r2SCAN + spin-orbit coupling predicts that RbS2AtO8 [C2/m] has a valence-band spin splitting of 0.00 meV, a valence-band spin-splitting coefficient α of 0.00 eV Å, a conduction-band spin splitting of 0.00 meV and a spin-splitting strength α in the conduction band of 0.00 eV Å.

r2SCAN predicts that Hf2V4Si3C3 [C2/c] has a magnetic moment per atom of 0.00 μ_B/atom.

r2SCAN gives C4Hf5N [Immm] a plasma energy of 4.49 eV, an rms band velocity at the Fermi level of 8.26 ×10⁵ m/s, a ρ·λ of 20.8 ×10⁻¹⁶ Ω m², an ωp,min of 3.90 eV, a largest intraband plasma frequency of 5.05 eV and a product of bulk resistivity and mean free path (ρ0λ) along the optimal axis of 17.2 ×10⁻¹⁶ Ω m².

r2SCAN+rVV10 gives La5SbS4 [I4/mmm] a reflectance at a wavelength of 450 nm of 23 %, a reflectance at a wavelength of 550 nm of 21 %, a reflectance at a wavelength of 633 nm of 20 % and a reflectance at a wavelength of 650 nm of 23 %.